Calculated properties

Q: What does RPBE//rev-vdW-DF2 give for the reaction CH3OH* → CH2OH* + H* on Ir(211) precovered with 1.8 CH2CHCH2 per nm² (1.09 nm² cell) (remark: not checked against measurements)?
A: The reaction energy relative to isolated adsorbed species, without coadsorbate interactions is -0.59 eV.

Task: estimate the RPBE//rev-vdW-DF2 result for the reaction HfF3* → HfF2* + F* on Hf/N-terminated HfN(100) (remark: this method puts whole depositions too far uphill).
Answer: reaction energy relative to isolated adsorbed species, without coadsorbate interactions 0.28 eV

Q: What does rev-vdW-DF2//r2SCAN+rVV10 give for the reaction Cl* + H* → HCl(g) (recombinative desorption) at two bonded surface atoms (In-Cl and N-H) on otherwise adsorbate-free InN(10-10) surface (in-plane supercell area 1.61 nm²) (remark: not checked against measurements)?
A: The energy of reaction to the separated products is 2.96 eV, the reaction energy to the adsorbed products, before desorption is 2.57 eV and the energy cost of desorbing the gaseous product from the surface is 0.39 eV.

Q: What does RPBE//rev-vdW-DF2 give for the reaction Co(tmeda)(C2H4)* → Co(tmeda)* + C2H4* on Co(0001) (tmeda: tetramethylethylenediamine) (remark: this method puts whole depositions too far uphill)?
A: The reaction energy relative to isolated adsorbed species, without coadsorbate interactions is -0.72 eV.